First-principles data

Compound	Space group	experimental value	Method	Calculated bandgap energy [eV]
lanthanum oxytelluride	I4/mmm	-	vdW-DF2	2.00
lanthanum sulfide	Pnma	La2S3 (phase not stated): band gap = 2.8 eV	HSE06+D3	1.61